DFT results

| Formula | System | Method | Remark | Mean effective coordination number (ECoN) of Ta | Average Ta bond length [Å] | Mean Bader charge qB of tantalum [e] | ⟨CN⟩(N–cation) | Average N bond length [Å] | Mean Bader charge qB of nitrogen [e] |
|---|---|---|---|---|---|---|---|---|---|
| a free-standing (-111) film of 6 cation layers cut from monoclinic (P21/c) Hf0.5Zr0.5O2 | Hf and Zr in alternate planes, bare, doped with 1 Ta for Hf and 1 N for O per 44 Å² cell, dopants in the outermost cation layer | r²SCAN+rVV10 | not checked against measurements | 5.6 | 2.015 | 2.81 | 4 | 2.140 | -1.60 |